With evGW0@r²SCAN, we obtain for lithium tantalate (space group R-3c) (+4.5% [0001]/[1-100] shear strain) a calculated minimum direct band gap of 4.942 eV. In the lab, unstrained LiTaO3 (R3c) shows a smallest direct gap of 4.9 eV (298 K).
With HLE17, we obtain for TiSn2S6 (space group P-31m) (on the lattice of HfSn2S6) a calculated minimum direct band gap of 0.512 eV.
Calculations on La4PtO8 (space group Cmmm) (external pressure of 1.5 GPa) with M06-HF yield a calculated minimum direct band gap of 10.18 eV.
Calculations on Cd2ZnS2Se (space group I4mm) with hybrid DFT (HSE06) yield a calculated minimum direct band gap of 1.653 eV.
With QSGW, we obtain for GaSiO3 (space group P-31m) (+1.5% [1-100]/[0001] shear strain) a calculated minimum direct band gap of 7.507 eV.
With B3LYP, we obtain for LuGe3O6H3 (space group R3m) a calculated minimum direct band gap of 3.852 eV.
Calculations on chlorogermane (space group Cmc2_1) (keeping the SiH3Cl lattice) with rVV10 yield a calculated minimum direct band gap of 4.302 eV.
Calculations on C6Br4O6Ru2 (space group C2/m) (external pressure of 2 GPa) with HSE06+D3 yield a calculated minimum direct band gap of 3.509 eV.
With GW (G₀W₀@r²SCAN), we obtain for K2LiAg3V2O8 (space group P-4) (+2% biaxial strain in the (001) plane) a calculated minimum direct band gap of 3.345 eV.
With mTASK, we obtain for Ba3In2O6 (space group I4/mmm) (uniaxial strain ε = -0.75% along [100]) a calculated minimum direct band gap of 2.881 eV.
Calculations on a sheet of WMoS3Se (+1% uniaxial strain in its plane, at right angles to a shortest lattice vector) with HISS yield a calculated minimum direct band gap of 2.175 eV, a hole conductivity effective mass (directional harmonic mean) of 0.393 m_0, a ΔE vs. the undeformed cell of 1.341 meV atom⁻¹ and a uniaxial stress as force per unit width (positive for tension) of 1.461 N/m.
With MVS, we obtain for SnSiSSe3 (space group P2_1/m) a calculated minimum direct band gap of 1.491 eV.